DFT results

We ran r²SCAN+rVV10 on cubic CsPbBr₃(110) deposited on B₆P(101̄1) and found that its work of separation per unit area is 1.24 J m⁻², its shortest distance across the interface is 2.04 Å and its interface dipole is -1.82 eV. We ran r²SCAN+rVV10 on Cr(111) deposited on Ti₂GaC(0001) and found that its shortest distance across the interface is 2.51 Å.